Calculated properties

HSE06 hybrid DFT gives a fluorine–zirconium defect pair (F_O–Zr_Hf) in m-HfO2 (charge 0, spin 1/2, on the O site with 3 Hf at a mean 2.08 Å, about C1 symmetry, nucleus: O with 3 Hf at 2.12 to 2.25 Å and 1 Zr at 2.24 Å, 2.24 Å from the atom with the most spin) an a_iso(¹⁷O) of 0.94 MHz, a ¹⁷O dipolar hyperfine coupling T (A∥ = a_iso + 2T) of -6.10 MHz, an e²qQ/h for ¹⁷O of -0.51 MHz, a nuclear quadrupole coupling asymmetry η of 0.87, a Voronoi spin population of the atom of 0.070 electrons and a l = 1 component of the spin population in the atom's PAW sphere of 0.015 electrons.
DD-PBE0 on HSE06 geometries gives Ga on Mg's site next to Li on Mg's site in MgO (space group Fm-3m) (charge -1, spin 1/2, about C2v symmetry, nucleus: O with 1 Ga at 2.03 Å, 4 Mg at 2.07 to 2.10 Å and 1 Li at 2.21 Å, 2.03 Å from the atom with the most spin, mean of 2 alike) (remark: this charge is never the stable one) an a_iso(¹⁷O) of -107 MHz, a ¹⁷O dipolar hyperfine coupling T (A∥ = a_iso + 2T) of -10.4 MHz, an e²qQ/h for ¹⁷O of -2.12 MHz and a Voronoi spin population of the atom of 0.067 electrons.
HSE06 hybrid DFT predicts that F on O's site next to Mg on Al's site in α-Al2O3 (space group R-3c) (charge +1, spin 1/2, about C1 symmetry, nucleus: O with 3 Al at 1.88 to 2.08 Å and 1 Mg at 2.22 Å, with the most spin) (remark: HSE06, which gave the structure, may spread the hole too far) has an a_iso(¹⁷O) of -49.9 MHz, a ¹⁷O dipolar hyperfine coupling T (A∥ = a_iso + 2T) of -110 MHz, an e²qQ/h for ¹⁷O of -12.0 MHz, a nuclear quadrupole coupling asymmetry η of 0.21, a Voronoi spin population of the atom of 0.702 electrons and a s-orbital spin population in the atom's PAW sphere of 0.011 electrons.
HSE06 hybrid DFT predicts that an aluminum–silicon defect pair (Al_Ge–Si_Ge) in alpha-quartz GeO2 (charge 0, spin 1/2, about C1 symmetry, nucleus: O with 1 Si at 1.60 Å and 1 Al at 1.70 Å, 2.72 Å from the atom with the most spin) (remark: HSE06, which gave the structure, may spread the hole too far) has an a_iso(¹⁷O) of -1.92 MHz, a ¹⁷O dipolar hyperfine coupling T (A∥ = a_iso + 2T) of -6.91 MHz, an e²qQ/h for ¹⁷O of -3.82 MHz, a nuclear quadrupole coupling asymmetry η of 0.43, a Voronoi spin population of the atom of 0.038 electrons and a s-orbital spin population in the atom's PAW sphere of 0.001 electrons.
r2SCAN on HSE06 geometries gives iridium substituting for zinc (Ir_Zn) in zincite (ZnO) (charge +2, spin 1/2, about Cs symmetry, nucleus: O with 4 Zn at 1.93 to 1.98 Å, 4.87 Å from the atom with the most spin, mean of 2 alike) (remark: sensitive to the k-mesh; in a test radical the isotropic part was over 25% off the all-electron value) an a_iso(¹⁷O) of -1.23 MHz and a ¹⁷O dipolar hyperfine coupling T (A∥ = a_iso + 2T) of -0.60 MHz.
r2SCAN on HSE06 geometries predicts that a scandium–tantalum defect pair (Sc_Zr–Ta_Zr) in monoclinic ZrO2 (space group P21/c) (charge +1, spin 1/2, about C1 symmetry, nucleus: O with 3 Zr at 2.06 to 2.16 Å, 2.75 Å from the atom with the most spin) (remark: in a test radical the isotropic part was over 25% off the all-electron value) has an a_iso(¹⁷O) of -8.47 MHz and a ¹⁷O dipolar hyperfine coupling T (A∥ = a_iso + 2T) of -8.45 MHz.
DD-PBE0 on HSE06 geometries gives a sulfur–tin defect pair (S_O–Sn_Si) in quartz (SiO2) (space group P3221) (charge +3, spin 1/2, about C1 symmetry, nucleus: O with 2 Si at 1.61 to 1.62 Å, 2.97 Å from the atom with the most spin) an a_iso(¹⁷O) of -12.0 MHz, a ¹⁷O dipolar hyperfine coupling T (A∥ = a_iso + 2T) of -3.43 MHz, an e²qQ/h for ¹⁷O of -5.47 MHz and a Voronoi spin population of the atom of 0.025 electrons.
HSE06 hybrid DFT predicts that Ni on Ti's site in rutile TiO2 (space group P42/mnm) (charge +2, spin 1, about Cs symmetry, nucleus: O with 3 Ti at 1.93 to 2.04 Å, 2.75 Å from the atom with the most spin) (remark: a lower, rearranged state exists; the ground state is unsure) has an a_iso(¹⁷O) of -4.79 MHz, a ¹⁷O dipolar hyperfine coupling T (A∥ = a_iso + 2T) of 2.20 MHz, an e²qQ/h for ¹⁷O of -1.72 MHz, a nuclear quadrupole coupling asymmetry η of 0.89, a Voronoi spin population of the atom of 0.045 electrons and a s-orbital spin population in the atom's PAW sphere of 0.002 electrons.
r2SCAN on HSE06 geometries predicts that an aluminum–tantalum defect pair (Al_Zr–Ta_Hf) in ordered Hf0.5Zr0.5O2 (space group Pc) (polar orthorhombic phase, Hf and Zr in alternate (001) planes, charge +1, spin 1/2, about C1 symmetry, nucleus: O with 1 Al at 1.96 Å, 1 Hf at 2.32 Å and 1 Zr at 2.48 Å, with the most spin) (remark: a lower, rearranged state exists; in a test radical the isotropic part was over 25% off the all-electron value) has an a_iso(¹⁷O) of -94.0 MHz and a ¹⁷O dipolar hyperfine coupling T (A∥ = a_iso + 2T) of -114 MHz.
HSE06 hybrid DFT gives a beryllium–magnesium defect pair (Be_Ga–Mg_Ga) in beta-Ga2O3 (space group C2/m) (charge -1, spin 1/2, on the Ga site with 4 O at a mean 1.84 Å and the Ga site with 6 O at a mean 2.00 Å, about C1 symmetry, nucleus: O with 1 Be at 1.73 Å, 1 Ga at 1.91 Å and 1 Mg at 2.17 Å, with the most spin) an a_iso(¹⁷O) of -56.6 MHz, a ¹⁷O dipolar hyperfine coupling T (A∥ = a_iso + 2T) of -127 MHz, an e²qQ/h for ¹⁷O of -12.6 MHz, a nuclear quadrupole coupling asymmetry η of 0.37, a Voronoi spin population of the atom of 0.833 electrons and a s-orbital spin population in the atom's PAW sphere of 0.013 electrons.
DD-PBE0 on HSE06 geometries gives a calcium–zirconium defect pair (Ca_Y–Zr_Y) in cubic Y2O3 (space group Ia-3) (charge +1, spin 1/2, on the Y site with 6 O at a mean 2.28 Å and the Y site with 6 O at a mean 2.28 Å, about C1 symmetry, nucleus: O with 3 Y at 2.24 to 2.29 Å and 1 Ca at 2.35 Å, 2.95 Å from the atom with the most spin) an a_iso(¹⁷O) of -2.64 MHz, a ¹⁷O dipolar hyperfine coupling T (A∥ = a_iso + 2T) of -4.05 MHz, an e²qQ/h for ¹⁷O of 0.81 MHz and a Voronoi spin population of the atom of 0.022 electrons.